Calculations on triclinic GaInO5Ti (P-1, No. 2) with r²SCAN+U yield a ΔHf of -2.48 eV atom⁻¹.
With r²SCAN+rVV10, we obtain for tetragonal AgCuPtS2 (P-4m2, No. 115) a mean atomic volume of 17.6 A^3/atom.
With r²SCAN, we obtain for PrAuSbAs (P4/nmm) a mean atomic volume of 23.9 A^3/atom.
With r²SCAN, we obtain for Mn3CoNiB5 (Cmcm) a bulk modulus B0 of 233 GPa.
Calculations on tetragonal CdSb2Sn2 (I41/amd, No. 141) with r²SCAN+rVV10 yield a net magnetization of 0.00 μB per atom.
With r²SCAN+rVV10, we obtain for GaSnSbSe5 (P3m1) a mean atomic volume of 26.4 A^3/atom.
With r²SCAN, we obtain for triclinic Ce3ErEuN5 (P-1, No. 2) a mean atomic volume of 15.9 A^3/atom.
Calculations on tetragonal O6Si5 (P-4m2, No. 115) with r²SCAN+U yield a ΔHf of -2.35 eV atom⁻¹.
With r²SCAN+rVV10, we obtain for Hf3MoAs6 (P21/m) a mean atomic volume of 18.4 A^3/atom.
Calculations on Mn2VO5 (C2/c) with r²SCAN+U yield a net magnetization of 0.00 μB per atom.
With r²SCAN, we obtain for hexagonal BFe6Ge2 (P-62m, No. 189) a modulus of rigidity of 86 GPa and an elastic modulus of 222 GPa.
Calculations on Ge2Se5 (I41cd) with r²SCAN+rVV10 yield a ρ of 4.65 g/cm^3, a formation energy with respect to competing phases of 4 meV/atom and a cohesive energy of 3.34 eV atom⁻¹.
With r²SCAN, we obtain for monoclinic CoCrFeMnN4 (Pc, No. 7) a ΔHf of -0.30 eV atom⁻¹.
Calculations on rhombohedral Al2Ge2SeTe (11-20) (R3m, No. 160) with r²SCAN+rVV10 yield a surface energy per unit area of 0.86 J/m^2.
Calculations on rhombohedral AsKMoS (R3m, No. 160) with r²SCAN+rVV10 yield a modulus of rigidity of 45 GPa and an elastic modulus of 112 GPa.
Calculations on cubic CoCu7 (Fm-3m, No. 225) with r²SCAN yield a net magnetization of 0.00 μB per atom.
With r²SCANh, we obtain for NaFe4In2SbO12 (Pmma) a ρ of 5.67 g/cm^3 and a formation energy with respect to competing phases of 40 meV/atom.
With r²SCAN, we obtain for tetragonal CrNb8O7V (P4/mmm, No. 123) a mean atomic volume of 12.6 A^3/atom.
With r²SCAN, we obtain for NiTi2V2N3 (Pmmn) a mean atomic volume of 10.1 A^3/atom.
With r²SCAN+rVV10, we obtain for triclinic Cu2O4Ta (P-1, No. 2) a net magnetization of 0.00 μB per atom.
Calculations on orthorhombic Cu6InP3 (Pmm2, No. 25) with r²SCAN+rVV10 yield a ΔHf of -0.11 eV atom⁻¹.
With r²SCAN, we obtain for trigonal Be2Ni (P-3m1, No. 164) a net magnetization of 0.00 μB per atom.
Calculations on Ca2Cu2Te3 (P-3m1) with r²SCAN yield a ΔHf of -1.04 eV atom⁻¹.
Calculations on rhombohedral MoNSc2 (R-3m, No. 166) with r²SCAN yield a net magnetization of 0.00 μB per atom.